Simulation summary

Q: What does DFT-HSE06 give for Cs4HF2Br in Pmmm?
A: The effective mass of electrons is 0.63 m₀.

Task: estimate the rVV10 result for a sheet of chromium aluminum selenide (CrAlSe3) in P21/m (2 monolayers).
Answer: effective mass of electrons 0.87 m₀

Q: What does r2SCAN+rVV10 give for Sn2ZrF8 in C2/m (remark: doubtful)?
A: The effective mass of electrons is 1.13 m₀.

Task: estimate the mBEEF result for lanthanum platinum iodide (LaPtI) in P-3m1.
Answer: effective mass of electrons 1.52 m₀

Q: What does mBJ give for sodium lithium zinc telluride (NaLiZnTe2) in P3m1?
A: The effective mass of electrons is 0.20 m₀.

Q: What does HISS+SOC give for Mo2Se3Te in C2/m?
A: The effective mass of electrons is 0.52 m₀.

Task: estimate the DFT-r2SCAN result for Au2RbPSe4 in I222.
Answer: effective mass of electrons 0.74 m₀

Task: estimate the DFT-PBEsol result for Pb4AsI5 in C2/m.
Answer: effective mass of electrons 0.17 m₀

Task: estimate the r2SCAN+rVV10 result for a sheet of Pt3SeS5 in Cm (1 ML) (remark: doubtful).
Answer: effective mass of electrons 0.38 m₀

Task: estimate the GFN1-xTB (tight binding) result for SnGeSiC7 in Cm.
Answer: effective mass of electrons 0.78 m₀

Q: What does r2SCAN+rVV10 give for MoOCl4 in I4?
A: The effective mass of electrons is 1.97 m₀.

Q: What does DFT-PBEsol give for magnesium lanthanum copper phosphide (MgLaCuP2) in P3m1?
A: The effective mass of electrons is 0.47 m₀.